Simulation summary

DFT-HSE06 run on GeSb2Se4 (R-3m, #166) finished: theoretical band gap = 0.19 eV
DFT-r2SCAN run on CsGaP (C2/m, #12) finished: G-modulus = 9 GPa, tensile modulus = 23 GPa
HSE06+D3 run on Cd4Te3Se (P-43m) finished: theoretical smallest valence-to-conduction band separation at the same k-point = 1.53 eV, bandgap calculated with spin–orbit coupling (SOC) = 1.26 eV, volumetric mass density = 5.92 g/cm^3, E_compound − E_competing phases = 11 meV atom⁻¹
DFT-HSE06 run on AgCu3Rh4(SO4)8 (C2/m, #12) finished: average volume per atom = 13.2 Å³ per atom
DFT-r2SCAN run on chromium(II) orthosilicate (Fddd, #70) finished: volumetric mass density = 4.27 g/cm^3, E_compound − E_competing phases = 110 meV atom⁻¹, cohesive energy Ec = 5.61 eV atom⁻¹
r²SCAN, harmonic run on Si28C3N (I-43m, #217), element: N finished: minimum optical phonon frequency at q = 0 (r2SCAN, imaginary given as negative) = 142 cm⁻¹, highest zone-centre mode frequency from r²SCAN, neglecting LO–TO splitting = 604 cm⁻¹, lowest cell-doubling phonon frequency (r2SCAN, negative if imaginary) = 97 cm⁻¹, frequency of the most unstable phonon mode from r2SCAN (negative, or 0 if all modes are stable) = 0 cm⁻¹, highest frequency in the r²SCAN phonon dispersion = 608 cm⁻¹, ⟨ωph⟩ (r2SCAN) = 364 cm⁻¹
DFT-HSE06 run on calcium azide (Fddd, #70) finished: average volume per atom = 13.4 Å³ per atom
r²SCAN+rVV10 run on Mn7ZnN2 (P4/mmm, #123) finished: average volume per atom = 12.0 Å³ per atom
DFT-r2SCAN run on SrZnIn3 (I4mm, #107) finished: average volume per atom = 25.9 Å³ per atom
r²SCAN+rVV10 run on HoFeI (R-3m, #166) finished: average volume per atom = 25.9 Å³ per atom
r²SCAN+rVV10 run on Ca2TiO4 (I4/mmm, #139) finished: volumetric mass density = 3.71 g/cm^3, E_compound − E_competing phases = 43 meV atom⁻¹, cohesive energy Ec = 6.37 eV atom⁻¹
DFT-r2SCAN run on Nb6Cr7 (R-3m, #166) (remark: the magnetic order is undecided) finished: highest magnetic moment on any atom = 1.23 μ_B, μ_0M_s = 0.02 T, abs((N_↑ − N_↓)/(N_↑ + N_↓)) at EF = 2 %, lowest energy among non-FM spin configurations, referenced to FM = -3 meV per magnetic atom
r²SCAN+U run on chromium arsenate (I4_1md, #109) finished: formation enthalpy = -1.81 eV atom⁻¹; vs observed: CrAsO4 (phase not stated): formation enthalpy = -1.8347 eV/atom (298.15 K)
DFT-r2SCAN run on CuCd2AlSeS3 (Cm, #8), neutral copper vacancy finished: net moment change per monovacancy (ΔM_vac) = 1 μ_B
DFT-r2SCAN run on SrFeSbO5 (Pbam, #55) finished: compression modulus = 121 GPa
DFT-r2SCAN run on MgHgTe2 (R3m, #160) finished: G-modulus = 14 GPa, tensile modulus = 36 GPa
DFT-HSE06 run on YInSe3 (Cmc2_1, #36) finished: theoretical smallest valence-to-conduction band separation at the same k-point = 2.25 eV
r²SCAN+rVV10 run on realgar (tetraarsenic tetrasulfide), (010) surface finished: E_surf = 0.17 J/m²
the study of doping limits (r²SCAN, against HSE06's band edges) run on AgZn2GaS4 (I-42m, #121) finished: n-type Fermi-level limit below EC = 0.83 eV, p-type dopability limit above the valence band edge = 0.63 eV
DFT-r2SCAN run on Pd13Ge2 (P-1, #2) finished: volumetric mass density = 11.33 g/cm^3, E_compound − E_competing phases = 32 meV atom⁻¹, cohesive energy Ec = 4.29 eV atom⁻¹, electronic density of states at the Fermi level N(EF) = 0.65 per eV per atom
DFT-r2SCAN run on barium monofluorophosphate (P2_1/c, #14) finished: G-modulus = 24 GPa, tensile modulus = 62 GPa
DFT-r2SCAN run on BaCu2SnS4 (P3121) finished: G-modulus = 28 GPa, tensile modulus = 72 GPa
DFT-PBEsol run on MoN (P63/mmc) finished: compression modulus = 384 GPa; vs observed: MoN (δ, hexagonal): bulk modulus = 345 GPa
DD-r²SCANH with spin-orbit coupling run on Na2AgAlP2 (Ibam, #72) finished: theoretical band gap = 2.18 eV